A C atom (bonded to H, 2 C and Ru, and to W of the surface) of intact adsorbed (2,4-dimethylpentadienyl)(ethylcyclopentadienyl)ruthenium on bare W(110) surface (at a coverage of 0.88/nm²) was studied in r2SCAN ΔSCF on r2SCAN+rVV10 geometries (remark: its lab check passed, but had no case like this; partly dissociated, with a bond stretched by over 18%), where its E_B(C 1s) (E_F = 0, calibrated to one experimental line) equals 284.81 eV.
Within r2SCAN ΔSCF on r2SCAN+rVV10 geometries, a C atom (bonded to 3 H and C; one of 3 alike) of intact adsorbed dicobalt hexacarbonyl tert-butylacetylene on monoclinic HfO2(-111) fluorinated to 18.3 F atoms/nm² (at a coverage of 0.76/nm²) (remark: its lab check passed, but had no case like this; the surface is metastable, as it has a lower form; a bond of the surface opens; less sure, as electrons probably drifted into a level that the hole pulls down) is found to have a BE(C 1s) relative to E_vac of the surface prior to adsorption (single-line experimental calibration) of 290.68 eV.
Within r2SCAN ΔSCF on r2SCAN+rVV10 geometries, a C atom (bonded to 3 H and C; C-C 1.52 Å) of intact adsorbed Hf(NEtMe)4 on SiO2(101) (α-cristobalite, 4.9 F nm⁻²) (at a coverage of 0.61/nm²) (remark: its lab check passed, but had no case like this) is found to have a BE(C 1s) relative to E_vac of the surface prior to adsorption (single-line experimental calibration) of 291.06 eV.
A C atom (bonded to 3 H and Si; one of 3 alike) of intact adsorbed SiHMe3 on non-crystalline Al2O3 carrying 7.2 fluorine atoms per nm² of surface (at a coverage of 0.90/nm²) was studied in HSE06 ΔSCF on r2SCAN+rVV10 geometries (remark: its lab check passed, but had no case like this; one small patch, and a learned potential made the glass; the surface is metastable, as it has a lower form), where its BE(C 1s) relative to E_vac of the surface prior to adsorption (single-line experimental calibration) equals 290.36 eV.
A C atom (in CH3In; bonded to 3 H and In) of reacted InMe3 (split into CH3In (on Pt) and 2 × CH3 (on Pt)) on bare Pt(111) surface (at a coverage of 0.94/nm²) was studied in PBEsol ΔSCF on r2SCAN+rVV10 geometries (remark: its lab check passed, but had no case like this; other products may be lower; a charge-transfer final state, so the main line may lie higher), where its E_B(C 1s) (E_F = 0, calibrated to one experimental line) equals 283.71 eV.
A C atom (in C11H25HfN3; bonded to 3 H and N; C-N 1.45 Å; one of 5 alike) of reacted HfCp(NMe2)3 (turned into C11H25HfN3 (with H2 from the slab, on O)) on hydroxyl-covered β-Ga2O3(010) slab with 5.8 terminal and 5.8 bridging OH per nm² of surface (at a coverage of 0.73/nm²) was studied in HSE06 ΔSCF on r2SCAN+rVV10 geometries (remark: its lab check passed, but had no case like this; other products may be lower), where its BE(C 1s) relative to E_vac of the surface prior to adsorption (single-line experimental calibration) equals 291.00 eV.
Within PBEsol ΔSCF on r2SCAN+rVV10 geometries, a C atom (in CH2O; bonded to 2 H and O, and to Si of the surface) of reacted HCHO (inserted into a surface Si-Si bond) on Si(100)-(2×1) with every dimer capped by one OH and one H, the OH groups aligned on one side of the row (at a coverage of 0.85/nm²) (remark: the surface is metastable, as it has a lower form; other products may be lower) is found to have a BE(C 1s) relative to E_vac of the surface prior to adsorption (single-line experimental calibration) of 290.16 eV.
Within r2SCAN ΔSCF on r2SCAN+rVV10 geometries, a C atom (bonded to 2 H and 2 C) of intact adsorbed EtCOOH on bare Co(0001) surface (at a coverage of 1.19/nm²) (remark: its lab check passed, but had no case like this; the hole is probably overscreened in this small cell; a charge-transfer final state, so the main line may lie higher) is found to have an E_B(C 1s) (E_F = 0, calibrated to one experimental line) of 286.10 eV.
Within r2SCAN ΔSCF on r2SCAN+rVV10 geometries, a C atom (bonded to 2 H, C and Ga; C-C 1.53 Å, C-Ga 1.99 Å; one of 2 alike) of intact adsorbed GaEt3 on clean GaAs(110) surface (at a coverage of 0.74/nm²) (remark: its lab check passed, but had no case like this; at best metastable, as a reacted form is lower) is found to have a BE(C 1s) relative to E_vac of the surface prior to adsorption (single-line experimental calibration) of 288.24 eV.
A C atom (bonded to O and Co, and to 3 Ru of the surface; one of 3 alike) of intact adsorbed Co(CO)3(NO) on Ru(0001), with a quarter layer of O in hcp hollows (2×2) (coverage 0.99 per nm²) was studied in r2SCAN ΔSCF on r2SCAN+rVV10 geometries (remark: its lab check passed, but had no case like this), where its E_B(C 1s) (E_F = 0, calibrated to one experimental line) equals 285.41 eV.
A C atom (bonded to 3 H and Si) of intact adsorbed SiMeCl3 on bare Mo(110) surface (at a coverage of 0.89/nm²) was studied in r2SCAN ΔSCF on r2SCAN+rVV10 geometries (remark: its lab check passed, but had no case like this; at best metastable, as a reacted form is lower), where its E_B(C 1s) (E_F = 0, calibrated to one experimental line) equals 285.03 eV.
Within PBEsol ΔSCF on r2SCAN+rVV10 geometries, a C atom (bonded to 3 H and C; one of 6 alike) of intact adsorbed W(NtBu)2(NMe2)2 on bare, distorted (100) surface of cubic TaN (at a coverage of 0.65/nm²) (remark: its lab check passed, but had no case like this; the thin slab distorts; the surface is metastable, as it has a lower form; the slab is probably too thin, so it may be 0.4 eV off; at best metastable, as a reacted form is lower; a bond of the surface opens; the hole is probably overscreened in this small cell; a charge-transfer final state, so the main line may lie higher) is found to have an E_B(C 1s) (E_F = 0, calibrated to one experimental line) of 285.83 eV.
Within PBEsol ΔSCF on r2SCAN+rVV10 geometries, a C atom (bonded to 2 H, N and C; one of 4 alike) of intact adsorbed Hf(NEtMe)4 on bare C54-TiSi2(001) (coverage 0.64 per nm²) (remark: its lab check passed, but had no case like this; the thin slab distorts; the surface is metastable, as it has a lower form; the hole is probably overscreened in this small cell; a charge-transfer final state, so the main line may lie higher) is found to have an E_B(C 1s) (E_F = 0, calibrated to one experimental line) of 286.62 eV.
A C atom (bonded to 3 H and N; C-N 1.49 Å; one of 6 alike) of intact adsorbed Ti(NMe2)4 on bare (0001) face of beta-Si3N4 (at a coverage of 0.67/nm²) was studied in PBEsol ΔSCF on r2SCAN+rVV10 geometries (remark: its lab check passed, but had no case like this; the surface is metastable, as it has a lower form; at best metastable, as a reacted form is lower), where its BE(C 1s) relative to E_vac of the surface prior to adsorption (single-line experimental calibration) equals 291.27 eV.
Within r2SCAN ΔSCF on r2SCAN+rVV10 geometries, a C atom (in C5H7O2; bonded to 3 H and C; one of 2 alike) of reacted acetylacetone (enol) (split into C5H7O2 (on La) and H (on O)) on pristine hexagonal La2O3(0001) (at a coverage of 0.83/nm²) (remark: its lab check passed, but had no case like this; other products may be lower; a little less sure, as it converged slowly) is found to have a BE(C 1s) relative to E_vac of the surface prior to adsorption (single-line experimental calibration) of 289.93 eV.
A C atom (in C2H3O2; bonded to 3 H and C) of reacted acetic acid (split into C2H3O2 (on Ta) and H (on O)) on amorphous Ta2O5 surface with OH at an areal density of 4.7 nm⁻² (at a coverage of 0.79/nm²) was studied in PBEsol ΔSCF on r2SCAN+rVV10 geometries (remark: its lab check passed, but had no case like this; one small patch, and a learned potential made the glass; the surface is metastable, as it has a lower form; other products may be lower), where its BE(C 1s) relative to E_vac of the surface prior to adsorption (single-line experimental calibration) equals 289.48 eV.
A C atom (bonded to 2 H and 2 C; one of 2 alike) of intact adsorbed BuNH2 on hydroxylated (001) surface of anatase TiO2 with 4.7 terminal OH groups per nm² (at a coverage of 0.78/nm²) was studied in PBEsol ΔSCF on r2SCAN+rVV10 geometries (remark: the real surface's full reconstruction is left out; at best metastable, as a reacted form is lower), where its BE(C 1s) relative to E_vac of the surface prior to adsorption (single-line experimental calibration) equals 290.45 eV.
A C atom (in C7H9; bonded to 3 C, and to Ir of the surface) of the adsorbed product of the step Ru(EtCp)2 → Ru(EtCp)* + EtCp* on bare Ir(111) surface (at a coverage of 0.98/nm²) was studied in PBEsol ΔSCF on r2SCAN+rVV10 geometries (remark: its lab check passed, but had no case like this; the product may have lower forms), where its E_B(C 1s) (E_F = 0, calibrated to one experimental line) equals 284.50 eV.
A C atom (bonded to 3 H and C) of intact adsorbed BuPO3H2 on bare Cu(111) surface (at a coverage of 0.67/nm²) was studied in RPBE ΔSCF on r2SCAN+rVV10 geometries (remark: its lab check passed, but had no case like this), where its E_B(C 1s) (E_F = 0, calibrated to one experimental line) equals 284.59 eV.
Within RPBE ΔSCF on r2SCAN+rVV10 geometries, a C atom (bonded to 3 H and O; one of 3 alike) of intact adsorbed Si(nPr)(OMe)3 on clean TiN(100) surface (at a coverage of 0.56/nm²) (remark: its lab check passed, but had no case like this; the hole is probably overscreened in this small cell) is found to have an E_B(C 1s) (E_F = 0, calibrated to one experimental line) of 287.40 eV.
A C atom (bonded to 3 H and Al; one of 2 alike) of intact adsorbed AlMe2(OiPr) on bare Al(111) (coverage 0.91 per nm²) was studied in r2SCAN ΔSCF on r2SCAN+rVV10 geometries (remark: its lab check passed, but had no case like this), where its E_B(C 1s) (E_F = 0, calibrated to one experimental line) equals 283.51 eV.
Within PBEsol ΔSCF on r2SCAN+rVV10 geometries, a C atom (bonded to 3 H and C; one of 2 alike) of intact adsorbed ZnEt2 on ZrO2(-111) (monoclinic, clean surface) (at a coverage of 0.75/nm²) (remark: its lab check passed, but had no case like this) is found to have a BE(C 1s) relative to E_vac of the surface prior to adsorption (single-line experimental calibration) of 289.68 eV.
A C atom (in C5H13AlO; bonded to 3 H and C; one of 2 alike) of reacted AlMe2(OiPr) (turned into C5H14AlO2 (with OH from the slab, on Si)) on Si0.5Ge0.5(100), with OH on each dimer's Si and H on its Ge, on alternate sides of the row (coverage 0.82 per nm²) was studied in HSE06 ΔSCF on r2SCAN+rVV10 geometries (remark: its lab check passed, but had no case like this; one random arrangement of the alloy; other products may be lower), where its BE(C 1s) relative to E_vac of the surface prior to adsorption (single-line experimental calibration) equals 288.98 eV.
Within r2SCAN ΔSCF on r2SCAN+rVV10 geometries, a C atom (in C3H7O; bonded to 3 H and C; one of 2 alike) of reacted iPrOH (split into C3H7O (on Ta) and H (on Ta)) on bare Ta(110) surface (at a coverage of 0.81/nm²) (remark: other products may be lower) is found to have an E_B(C 1s) (E_F = 0, calibrated to one experimental line) of 284.85 eV.
Within PBEsol ΔSCF on r2SCAN+rVV10 geometries, a C atom (bonded to H and 2 C; one of 3 alike) of intact adsorbed pyridine on uncovered (111) face of In2O3 in its bixbyite form (at a coverage of 0.56/nm²) is found to have a BE(C 1s) relative to E_vac of the surface prior to adsorption (single-line experimental calibration) of 290.81 eV.
A C atom (in C2H6In; bonded to 3 H and In; C-In 2.16 Å) of the adsorbed product of the step InMe3 → InMe2* + Me* on clean InP(110) surface (at a coverage of 0.68/nm²) was studied in HSE06 ΔSCF on r2SCAN+rVV10 geometries (remark: its lab check passed, but had no case like this; the product may have lower forms), where its BE(C 1s) relative to E_vac of the surface prior to adsorption (single-line experimental calibration) equals 288.68 eV.
A C atom (bonded to H and 2 C) of intact adsorbed acetylacetone (enol) on fluorinated wurtzite ZnO(10-10), with 11.9 F per nm² (coverage 0.75 per nm²) was studied in r2SCAN ΔSCF on r2SCAN+rVV10 geometries (remark: its lab check passed, but had no case like this; the surface is metastable, as it has a lower form; at best metastable, as a reacted form is lower; a bond of the surface opens), where its BE(C 1s) relative to E_vac of the surface prior to adsorption (single-line experimental calibration) equals 291.23 eV.